Simulation summary

## ZrZn3 in P63/mmc
r2SCAN results
cell parameter a: 5.840 Å
cell length c: 4.336 Å

## C15 TaCr₂, Bi_Cr defect, sublattice concentration 1/16
r2SCAN results
cell parameter a: 6.978 Å
mean distance between the dopant and its 6 nearest neighbours: 2.641 Å
ΔV/V (per-atom volumes): 3.701 %

## Sn₃Ge₄Se₂Te₅ in Cm, #8
HSE06 results
cell parameter a: 7.784 Å
unit-cell edge length b: 4.233 Å
cell length c: 24.48 Å
conventional unit cell angle β: 98.07 degrees

## Mo₂GaC MAX phase in P6₃/mmc, #194
r2SCAN results
cell parameter a: 3.059 Å
cell length c: 13.07 Å
crystallographic density Dx: 8.580 g/cm^3
mean nearest-neighbour distance: 2.273 Å
min. internuclear distance: 2.114 Å
measured: a = 3.01, c = 13.18 Å (MAX phase), density 8.79 g/cm³ (theoretical density from lattice parameters)

## tetragonal scheelite bismuth vanadate
PBEsol results
cell parameter a: 5.107 Å
cell length c: 11.58 Å
measured: a = 5.147, c = 11.722 Å (tetragonal scheelite type)

## Ba₆NiCu in P-31c, #163, Co_Ni defect, sublattice concentration 1/4
r2SCAN results
cell parameter a: 7.833 Å
cell length c: 15.06 Å
mean distance between the dopant and its 6 nearest neighbours: 3.041 Å
ΔV/V (per-atom volumes): -0.505 %

## Sr₃Au₂Ga₄ in C2/m, #12
r2SCAN results
cell parameter a: 11.64 Å
unit-cell edge length b: 4.475 Å
cell length c: 8.974 Å
crystallographic density Dx: 6.889 g/cm^3
mean nearest-neighbour distance: 2.839 Å
conventional unit cell angle β: 105.2 degrees

## Hf₂WTiO₈ in Pm, #6, N_O defect (site 6 of 8), sublattice concentration 1/16
r2SCAN results
cell parameter a: 4.750 Å
unit-cell edge length b: 3.142 Å
cell length c: 9.489 Å
mean distance between the dopant and its 3 nearest neighbours: 1.995 Å
ΔV/V (per-atom volumes): -0.003 %